Simulation summary

Crystal & Space group & Functional & Bulk modulus K [GPa] \\
\hline
OsTeSe & P2/m & PET-OMat-S (machine-learned potential) & 126 \\
AlPGeS & P3m1 & PET-OMAD-S+D3(BJ) (machine-learned potential) & 53 \\